compound  symmetry  case  theory  remark  result
non-crystalline In–Ga–Zn oxide with [In]:[Ga]:[Zn] = 5:1:3  -  Ga atom (bonded to 4 O; 3.22 Å from the defect) at interstitial H (charge -1; as H on metal; nearest metals Zn at 1.7 Å, In at 1.8 Å, Zn at 2.6 Å, Zn at 3.1 Å and Ga at 3.2 Å)  r2SCAN  such values missed their lab check; a learned potential made the glass; usually not the lowest form at this charge  ⁷¹Ga quadrupole coupling C_Q (eQV_zz/h) 6.5 MHz; quadrupolar asymmetry 0.67
beta-trisilicon tetranitride  P6₃/m, no. 176  B in an interstitial position, charge state +1, free-carrier scattering neglected, defect concentration 1 × 10²⁰ cm⁻³  HSE06 (partly with r2SCAN force constants) + T-matrix and Boltzmann transport  the same calculation in r2SCAN missed its lab check on dopants that give free carriers; the defect's scattering is probably a little low; this method makes the pure crystal's conductivity far too high  mean defect-induced phonon scattering rate at 2 THz 0.74 ns⁻¹; mean defect-induced phonon scattering rate at 3 THz 13 ns⁻¹; mean defect-induced phonon scattering rate at 4 THz 14 ns⁻¹; mean defect-induced phonon scattering rate at 6 THz 110 ns⁻¹; mean defect-induced phonon scattering rate at 8 THz 100 ns⁻¹; mean defect-induced phonon scattering rate at 12 THz 130 ns⁻¹
hydroxylated α-Al2O3(0001), with 15.3 bridging OH per nm²  -  band of the Si-O stretch of O bonded to two Al and Si (one mode per cell) at the reacting site after the step O-H* + SiCl4 → O-SiCl3* + HCl, 1.4 nm² cell  PBEsol  not checked against measurements; the product may have lower forms  per-cell infrared absorption intensity for light polarized normal to the surface 140 km/mol
polar orthorhombic (Pca21) Hf0.75Zr0.25O2 with uncompensated vacancies on 1.56% of the O sites  -  stress-free, one quasi-random Hf24Zr8O63 cell, single domain, axis 1 the long one and 3 along the polarization as counted from fluorite  r2SCAN  not checked against measurements  piezoelectric modulus d33 -2.3 pm/V; piezoelectric modulus d31 -3.3 pm/V; piezoelectric modulus d32 -1.9 pm/V; piezoelectric modulus d15 -3.0 pm/V; piezoelectric modulus d24 7.0 pm/V; effective piezoelectric coefficient d33,f of a clamped film along c -3.81 pm/V
α-cristobalite SiO2(101) with 4.9 single silanols per nm²  -  C atom (in a molecule with no bond to the surface; bonded to 3 H and C; one of 3 alike) of intact adsorbed (2,4-dimethylpentadienyl)(ethylcyclopentadienyl)ruthenium, coverage 0.61 per nm²  HSE06 ΔSCF on r2SCAN+rVV10 geometries  its lab check passed, but had no case like this  C 1s core ionization energy (relative to the vacuum level of the surface with no adsorbate, calibrated using one experimental peak) 290.24 eV
gaseous GaMe(SH)  -  name: methyl(sulfanyl)gallium  ωB97M-V//ωB97X-D3(BJ)  -  Ga 4p contribution to the hole orbital after ionisation without geometry relaxation 32 %; Ga 4s contribution to the hole orbital after ionisation without geometry relaxation 28 %; S 3p contribution to the hole orbital after ionisation without geometry relaxation 16 %; C 2p contribution to the hole orbital after ionisation without geometry relaxation 12 %; share of the vertical-ionization hole orbital not accounted for by the isolated atoms' occupied shells 7 %; r_rms of the orbital vacated on vertical ionisation 1.9 Å
reaction between surface-bound TaI₂ and one hydrogen adatom to give TaI and HI, both adsorbed, on the N-terminated (10-11) face of epsilon-phase TaN  -  -  optB88-vdW//rev-vdW-DF2  this method puts whole depositions too far uphill  reaction energy with each species adsorbed separately 2.32 eV
free-standing rutile (P42/mnm) SnO₂(101) slab with 6 cation layers  -  O → 2 F substitution, 1 per 27 Å² on each side  r2SCAN+rVV10  not checked against measurements  avg. bond length of surface F (bound to 1 cation) 1.91 Å; mean q_Bader of surface F bound to 1 cation -0.70 e; mean d(M–F_2c) at the surface 2.06 Å; average Bader charge of surface F_2c -0.74 e; mean d(M–O_2c) at the surface 1.97 Å; average Bader charge of surface O_2c -1.19 e
gas-phase reaction La(OMe)3 → LaH(OMe)2 + HCHO  -  -  PBE0-D3(BJ)  not checked against measurements; the saddle lies below the separated products; a lower saddle may have been missed  ΔH‡ (298 K), one step 206.4 kJ mol⁻¹; S_TS − S_reactants at 298 K and 1 bar, single step 0 J/(mol K)
gas-phase dissociative electron attachment e⁻ + GeH3(tBu) → GeH3 + tBu⁻  -  -  PBE0-D3(BJ)//ωB97X-D3(BJ)  not checked against measurements  0 K thermochemical limit for the reaction 3.03 eV
NH₂ adsorbed on Si(100)-(2×1) with one OH and one H per dimer, all OH on the same side of the row  -  adsorbed as the whole molecule, 0.85 per square nanometre  r2SCAN+rVV10  a self-trapped state could be lower; the gap nearly closes, so it's sensitive to the cell and method; at best metastable, as a reacted form is lower in r2SCAN+rVV10; a bond of the surface opens  min. d(N–Si), adsorbate N to surface Si 1.72 Å; largest Δd(N-H) on adsorption -0.017 Å
a free-standing (110) film of 4 cation layers cut from tetragonal (P42/nmc) HfO2  -  indexed on a 3.6 × 3.6 × 5.2 Å cell, with 2 H2O taken up on each face per 26 Å² cell  r2SCAN+rVV10  not checked against measurements  mean effective coordination number CN_eff for cation plane 1 from the top surface and its counterpart from the bottom surface 7.6; mean effective coordination number CN_eff for cation plane 2 from the top surface and its counterpart from the bottom surface 6.4
the reaction Al(acac)* → Al* + acac* on Ru(0001)  -  acac: acetylacetonate  harmonic transition-state theory on RPBE//rev-vdW-DF2  DFT didn't follow the whole path  log10 of the rate constant of the forward reaction in s⁻¹ at 200 °C -0.1; log10 of the rate constant of the forward reaction in s⁻¹ at 300 °C 2.2; log10 of the rate constant of the forward reaction in s⁻¹ at 400 °C 3.8; log10 of the site-normalized backward rate constant in s⁻¹ at unit coverages, 300 °C 9.6
fluorine substituting for oxygen in amorphous indium gallium zinc oxide (In:Ga:Zn = 3:2:1)  -  charge -1, as a fluoride ion, with two electrons trapped near it, with F bonded to Ga at 1.85 Å, In at 2.21 Å  r2SCAN  a learned potential made the glass; in a larger cell the conduction band may take its electrons  highest local vibrational mode frequency of the defect (harmonic, frozen host) 470 1/cm; Bader charge of that F -0.80 e
gaseous GeCl2(CO)  -  name: carbonyldichlorogermanium  ωB97M-V//ωB97X-D3(BJ)  not checked against measurements  ionisation energy (vertical) 10.09 eV; adiabatic ionisation energy 9.56 eV; vertical electron affinity (VEA) 0.52 eV; EA_adiab 1.31 eV; vertical electron detachment energy of the anion 1.98 eV
non-crystalline In–Ga–Zn oxide with [In]:[Ga]:[Zn] = 1:1:2  -  O atom (bonded to 1 In and 2 Ga; 2.93 Å from the defect) at an O vacancy (charge +2; the missing O was bonded to 1 Ga and 2 Zn; nearest metals Zn at 2.4 Å, Zn at 2.5 Å, Ga at 3.0 Å, Zn at 3.6 Å and Zn at 3.6 Å)  r2SCAN  such values missed their lab check; a learned potential made the glass  ¹⁷O quadrupolar coupling constant C_Q 4.67 MHz; quadrupolar asymmetry 0.88
gaseous GaHEt  -  name: ethylhydridogallium  binary-encounter-Bethe (BEB) theory on Hartree-Fock orbitals with an ωB97M-V threshold  not checked against measurements  total EI cross section (8 eV) 0.133 Å²; total EI cross section (10 eV) 0.501 Å²; total EI cross section (12 eV) 1.02 Å²; total EI cross section (15 eV) 1.98 Å²; total EI cross section (20 eV) 4.10 Å²; total EI cross section (30 eV) 6.93 Å²
bare Cu(111) as against amorphous HfO₂ with 6.7 × 10¹⁴ OH/cm²  -  initial uptake of HfCl4 after the inhibitor (dimethylamino)trimethylsilane (100 Pa; a layer with a one-molecule gap in each cell wherever it stays), precursor pressure of 10 Pa  transition-state theory on r2SCAN+rVV10 (no better than guessing on published processes)  this method missed its lab check on sticking probabilities; first steps on ideal surfaces, not a film's selectivity; one patch of a glass that a learned potential made; the limits are for a further step that takes 1 s or no time; this approach missed its lab check on selectivity; uptake on HfO2 may be too high  lower estimate of log10 of the relative uptake rate, Cu(111) vs. HfO₂, at T = 150 °C -3.0; lower estimate of log10 of the relative uptake rate, Cu(111) vs. HfO₂, at T = 250 °C -5.5; upper bound on log10 of the uptake-rate ratio, Cu(111) to HfO₂, at 150 °C 0.0; upper bound on log10 of the uptake-rate ratio, Cu(111) to HfO₂, at 250 °C 0.0
CH₃C* → CH₂C* + H* on Mo(321)  -  -  rev-vdW-DF2  not checked against measurements  reaction energy with each species adsorbed separately -0.57 eV
Ge (Fd-3m) with P on 1.85% of the Ge sites (8.1×10²⁰ cm⁻³)  -  periodic array of neutral dopants, at the undoped r2SCAN lattice, no spin-orbit coupling, conduction band edge taken at L  TASK on r2SCAN geometries  the same calculation in HSE06 missed its lab check; the band is ill-defined at some k-points; the Fermi level is uncertain; the sampled k-points may miss some valleys  Fermi energy E_F above the valence-band maximum (VBM) 1.168 eV; optical band gap widening 0.509 eV
non-crystalline In–Ga–Zn oxide with [In]:[Ga]:[Zn] = 5:1:6  -  In atom (neighbours O at 2.08, 2.13, 2.18, 2.26, 2.28 and 2.44 Å; nearest metal In at 3.17 Å; 1.74 Å from the defect) at an O vacancy (charge +2; the missing O was bonded to 4 In; nearest metals In at 1.7 Å, In at 2.1 Å, In at 2.3 Å, In at 2.5 Å and Zn at 3.2 Å)  r2SCAN  such values missed their lab check, which had only other elements; a learned potential made the glass; includes a lasting rearrangement of the glass; the sign means little, as η is near 1  nuclear quadrupole interaction constant C_Q(¹¹⁵In) -247 MHz; quadrupolar asymmetry 0.94
zinc- and silicon-codoped wurtzite AlN, with 8.33% and 8.33% of cation sites occupied, respectively  -  fully relaxed, single Al₄₀Zn₄Si₄N₄₈ SQS, single domain  r2SCAN+rVV10  this method missed its lab check  piezoelectric modulus d33 4.8 pm/V; piezoelectric modulus d31 -2.0 pm/V; piezoelectric modulus d15 -2.7 pm/V; effective piezoelectric coefficient d33,f of a clamped film along c 3.67 pm/V
rhenium-doped 2H-MoS₂ (P63/mmc) at a doping concentration of 2.3×10²¹ cm⁻³ (12.5% of Mo sites)  -  bulk layered structure, periodically repeated neutral impurities, r2SCAN+rVV10 lattice of the pure host, spin-orbit coupling not included  TASK on r2SCAN+rVV10 geometries  not checked against measurements  Fermi velocity relative to that of the undoped band, corrected for supercell zone folding 1.12; band-unfolding weight on the Fermi surface 84 %; proportion of the band's wavefunction weight on Re sites at E = E_F 15 %; projection of the pristine host band onto the atom the dopant replaces, at the Fermi surface 8.8 %
bond scission in a free TiCl(NH₃) molecule to form TiCl and NH₃  -  -  PBE0-D3(BJ)//ωB97X-D3(BJ)  not checked against measurements; a ground state's spin is unsure  BDE at 0 K 1.11 eV
H-type MoS₂/WS₂ heterobilayer with AbA/CbC stacking (bottom/top)  -  stacking listed bottom to top, anions in uppercase, strained to a common in-plane lattice constant, symmetric dual-gate doping, electronic temperature 300 K, fixed atomic positions  r2SCAN+rVV10  not checked against measurements  electronic free energy relative to AbA BaB stacking with 3×10¹³ electrons per cm² 16.28 meV per unit cell
cleavage of chlorine from surface-bound Al(CH₃O)Cl₂, with Al(CH₃O)Cl and Cl both staying adsorbed, on Al₃Ta(110) terminated by aluminum  -  -  optB88-vdW//rev-vdW-DF2  the same calculation in rev-vdW-DF2 missed its lab check; the top lies below the separated reactants or products  E_a from the adsorbed reactant 0.56 eV; E_a,app (from the gas-phase reactant) -2.28 eV
one Al atom on free-standing monolayer h-BN with a divacancy  -  where it lands  r2SCAN+rVV10  this method missed its lab check  magnitude of z relative to the sheet midplane 0.01 Å
Si(001)-2x1:Cl  -  neutral P atom on Si's site, 2.36 nm² slab cell  RPBE//r2SCAN+rVV10  r2SCAN+rVV10 missed its lab check  segregation energy to the first (top) atomic layer from the 9th (negative = energetically favored) 0.85 eV; E_seg, 9th → 2nd layer (negative if favorable) -0.01 eV; segregation energy from layer 9 to layer 3 (between dimer rows), negative if favorable 0.20 eV; segregation energy from layer 9 to layer 3 (beneath a dimer row), negative if favorable -0.04 eV; E_seg(9→4), inter-row site, negative = favourable 0.11 eV; E_seg(9→4), site below a dimer row, negative = favourable -0.09 eV
amorphous In-Ga-Zn oxide (In:Ga:Zn = 1:1:4)  -  Ga atom (with a share of the trapped electrons; neighbours O at 2.01, 2.03 and 2.05 Å; nearest metal Zn at 2.62 Å; 1.45 Å from the defect) at an O vacancy (charge 0; the missing O was bonded to 1 In, 1 Ga and 1 Zn; nearest metals Ga at 1.4 Å, Zn at 1.5 Å, In at 2.8 Å, Ga at 3.3 Å and Zn at 3.5 Å)  r2SCAN  not checked against measurements; a learned potential made the glass; with the core hole its sign may differ  initial-state Ga 1s core-level shift (CLS) from the mean Ga binding energy in the defect-free film 0.32 eV; Ga 1s binding energy shift in the initial-state approximation, relative to the same atom without the defect 0.15 eV
amorphous InGaZnO4 of low density (5.53 g/cm³)  -  O atom (bonded to 1 Ga and 3 Zn; 3.78 Å from the defect) at an O vacancy holding two H (charge +2; as one H on metal and a hydroxyl; the missing O was bonded to 1 In and 2 Ga; nearest metals Ga at 1.7 Å, In at 2.2 Å, Ga at 2.5 Å, Zn at 3.0 Å and Ga at 3.5 Å)  LAK on r2SCAN geometries  such values missed their lab check; a learned potential made the glass  ¹⁷O quadrupolar coupling constant C_Q -1.87 MHz
Ag self-diffusion along the Σ17 (410)[001] symmetric tilt grain boundary in fcc Ag  -  -  PBEsol  the same calculation in r2SCAN missed its lab check  Ag vacancy formation energy 0.42 eV; Ag self-interstitial atom formation energy 0.20 eV
the aqueous cleavage of the In-O bond of In(OH)2(H2O)-OZn(OH)(H2O)2 (a cluster model of an oxide of In, Ga, Zn or Sn, such as IGZO or ITO) by OH⁻  -  3 further explicit waters, etchant at 1 mol/L, hydrolysis  ωB97M-V/SMD//B3LYP-D4  this method missed its lab check; includes the metal's uptake of water; the metal may hold too few waters; forms with a further bridge, which can be much lower, were left out  Gibbs energy change ΔG for forming the prereaction complex from the separated reactants at 25 °C -38.2 kJ mol⁻¹; ΔG(separated reactants → TS) at 25 °C for In–O rupture 0.5 kJ mol⁻¹; ΔG_PC relative to isolated reactants (T = 25 °C) -20.4 kJ mol⁻¹